r2SCAN+rVV10 predicts that CaLaAgTe₃ (P2₁/m, #11) has an energy separation ΔE to the next valence band of 0.14 eV.
r²SCAN gives Sm₃GaO₆ (Cmc2₁, #36) an energy separation ΔE to the next valence band of 0.13 eV.
r²SCAN predicts that CaZrSiO₅ (C2/c, #15) has an energy separation ΔE to the next valence band of 0.03 eV.
r2SCAN+rVV10 predicts that C10H19NO6 (P1) has an energy separation ΔE to the next valence band of 0.13 eV.
r²SCAN gives Cs₃Sr₂PaO₆ (C2/m, #12) an energy separation ΔE to the next valence band of 0.00 eV.
r²SCAN predicts that Na3BiHg2O6 (C2/m) has an energy separation ΔE to the next valence band of 0.19 eV.
r2SCAN+rVV10 predicts that FrCl₃ (Pnma, #62) has an energy separation ΔE to the next valence band of 0.00 eV.
r²SCAN predicts that half-Heusler TiPtSn has an energy separation ΔE to the next valence band of 0.00 eV.
r²SCAN gives Ba₂LaNbO₆ (R-3, #148) an energy separation ΔE to the next valence band of 0.02 eV.
r2SCAN+rVV10 predicts that C₁₅H₉BrN₂O (P-1, #2) has an energy separation ΔE to the next valence band of 0.05 eV.
r2SCAN+rVV10 predicts that SrBi₂S₄ (Pnma, #62) has an energy separation ΔE to the next valence band of 0.00 eV.
r2SCAN+rVV10 gives (N₂H₅)₂(C₆O₄Cl₂) (P2₁/c, #14) an energy separation ΔE to the next valence band of 0.00 eV.
r²SCAN predicts that ZnSnP2O7 (P-1) has an energy separation ΔE to the next valence band of 0.76 eV.
r2SCAN+rVV10 gives AsOCl (arsenic oxychloride) (C2, #5) an energy separation ΔE to the next valence band of 0.64 eV.
r²SCAN predicts that Y₂HgO₄ (C2/m, #12) has an energy separation ΔE to the next valence band of 0.04 eV.
r²SCAN gives CsUO3F (P21/m) an energy separation ΔE to the next valence band of 0.13 eV.
r2SCAN+rVV10 predicts that AgGaI₂Br₂ (P1, #1) has an energy separation ΔE to the next valence band of 0.06 eV.
r²SCAN predicts that CaMg₂S₃ (P-3m1, #164) has an energy separation ΔE to the next valence band of 0.03 eV.
r2SCAN+rVV10 gives Mg₃Sb₂ (magnesium antimonide) (Fdd2, #43) an energy separation ΔE to the next valence band of 0.13 eV.
r²SCAN predicts that Ba₃CeHf₂O₉ (P-3m1, #164) has an energy separation ΔE to the next valence band of 0.00 eV.
r²SCAN predicts that CaCd3(CO3)4 (R32) has an energy separation ΔE to the next valence band of 0.14 eV.
r²SCAN predicts that Cs₂H₆TeO₆Cl₂ (P2₁/c, #14) has an energy separation ΔE to the next valence band of 0.00 eV.
r2SCAN+rVV10 predicts that C₂H₁₀O₃S (P2₁/c, #14) has an energy separation ΔE to the next valence band of 0.00 eV.
r2SCAN+rVV10 predicts that Cs₂BaThSe₄ (P2/m, #10) has an energy separation ΔE to the next valence band of 0.08 eV.
r²SCAN predicts that CsTm₂Cu₃Se₅ (Cmcm, #63) has an energy separation ΔE to the next valence band of 0.02 eV.
r2SCAN+rVV10 gives Cs5AgPoO2 (P4/mmm) an energy separation ΔE to the next valence band of 0.00 eV.
r2SCAN+rVV10 gives Nb₃SBr₄Cl₃ (P3m1, #156) an energy separation ΔE to the next valence band of 0.00 eV.
r2SCAN+rVV10 gives TlTaSBr4 (C2) an energy separation ΔE to the next valence band of 0.02 eV.
r²SCAN gives Rb₂AuGaH₆ (Cm, #8) an energy separation ΔE to the next valence band of 0.38 eV.
r²SCAN gives Li₂P₂S₆ (C2/m, #12) an energy separation ΔE to the next valence band of 0.19 eV.
r2SCAN+rVV10 gives Cs₄SrH₆ (R-3c, #167) an energy separation ΔE to the next valence band of 0.05 eV.
r2SCAN+rVV10 predicts that RbSeBr₃ (P1, #1) has an energy separation ΔE to the next valence band of 0.12 eV.